Computed values

At the HSE06 on r2SCAN geometries level, interstitial F at the Ga core of the 30° Shockley partial in gallium monoarsenide in F-43m, cubic (Burgers vector 1/6⟨112⟩, line along ⟨110⟩, glide plane (111), core structure: glide set, with its core atoms paired along the line, one defect per 16.0 Å of line) (remark: not checked against measurements) shows an equilibrium charge state q at the dislocation core for E_F = E_VBM + E_g/2 of 1 e, a thermodynamically stable defect charge state in bulk, midgap Fermi level of -1 e and a +1/-1 charge-state transition energy in the bulk crystal, away from the dislocation, referenced to the bulk valence band edge of 0.23 eV.
At the RPBE//rev-vdW-DF2 level, the reaction Al(N(CH3)2)3* → Al(N(CH3)2)2* + N(CH3)2* on Al-terminated RuAl(100) precovered with 1.9 dmbd per nm² (1.61 nm² cell, dmbd: 2,3-dimethylbutadiene) (remark: the layer rearranges into a higher form than its reference, and a lower one may exist) shows an apparent activation barrier, referenced to the gas-phase reactant of 3.64 eV.